Computed values

r2SCAN with half a core hole run on amorphous In-Ga-Zn oxide (In:Ga:Zn = 2:3:1), O atom (neighbours In at 2.08 Å (which has 6 O), In at 2.13 Å (5 O), In at 2.14 Å (6 O)), defect-free, quenched sample 1, 1 eV broadening, energy scale calibrated to ZnO's measured peak (remark: such values missed their lab check; a learned potential made the glass) finished: E_onset (O K-edge, σ = 0.25 Mb) = 530.94 eV, absorption-weighted mean photon energy ⟨E⟩ at the O K edge from 528 to 548 eV = 538.34 eV, O K-edge NEXAFS peak position (1st of 3) = 532.7 eV, O K-edge photoabsorption peak location (no. 2 of 3) = 535.9 eV, O K-edge photoabsorption peak location (no. 3 of 3) = 538.2 eV
RPBE run on isolated Cu adatom at the B-type step (triangular microfacet) on Os(0001) (remark: the same calculation in r2SCAN+rVV10 missed its lab check on metal adatoms) finished: adsorption energy at the base of the step, with respect to an isolated atom (negative means binding) = -3.265 eV